Simulation summary

crystal; symmetry; case; functional; result
chloromagnesite (magnesium chloride); -; +3.6% shear strain between [1-100] and [11-20]; HSE06+D3; "average nearest-neighbour interatomic distance 2.474 Å; d_min(Mg–first shell) 2.474 Å; longest Mg bond length in the first coordination shell 2.523 Å"
monoclinic Pb2MgSnSe4; P2/m, no. 10; +2.25% uniaxial strain along [010], other dimensions held; r2SCAN; "average nearest-neighbour interatomic distance 2.928 Å; d_min(Se–first shell) 2.825 Å; longest Se bond length in the first coordination shell 3.154 Å"
hexagonal ScZrAg4Ga2; P-6m2, no. 187; on the lattice of ScZrPd4Ga2; r2SCAN; "average nearest-neighbour interatomic distance 2.637 Å; mean bond length between the Ag site and its 11 nearest neighbours 2.791 Å"
SbTe5; P2/m; +3% biaxial strain in the (001) plane, other dimensions held; r2SCAN; "average nearest-neighbour interatomic distance 2.989 Å; d_min(Sb–first shell) 3.106 Å; longest Sb bond length in the first coordination shell 3.176 Å"